Calculated properties

HgSe$_{2}$Y$_{3}$ (Immm) | r2SCAN+rVV10 | Wulff shape elongation 1.01 | Wulff shape flatness 1.018 | fraction of the Wulff shape covered by the predominant {hkl} family 52 % | mean surface energy of the equilibrium morphology 0.94 J/m2 | energy of formation of a 5 nm nanocrystal -1.368 eV atom⁻¹ | equilibrium morphology sphericity 0.85
Bi$_{4}$P$_{3}$Te (Pm), (10$\bar{2}$) slab | r2SCAN+rVV10 | surface energy per unit area 0.41 J/m2
Lu2B4O9 (P-1) | r2SCAN+rVV10 | B$_{0}$ 178 GPa
Cd$_{2}$InPt (P6$_{3}$/mmc) | r2SCAN+rVV10 | shear modulus G 34 GPa | E-modulus 92 GPa
Hg$_{8}$Pb (I4/mmm) | r2SCAN+rVV10 | density ρ 13.50 g/cc | cohesive energy (E$_{coh}$) 1.00 eV atom⁻¹ | DOS at the Fermi level 0.31 per eV per atom
Bi$_{2}$O$_{2}$S$_{3}$Sr$_{2}$ (C2/m), (20$\bar{1}$) slab | r2SCAN | surface energy per unit area 0.34 J/m2
ClH$_{2}$NdO$_{2}$ (P2$_{1}$/m) | r2SCAN | ε$_{STH}$ − ε$_{VBM}$ 2.55 eV | self-trapping energy of the hole polaron 0.616 eV
BLaO$_{6}$W (P2$_{1}$) | HSE06 | calculated direct band gap 5.74 eV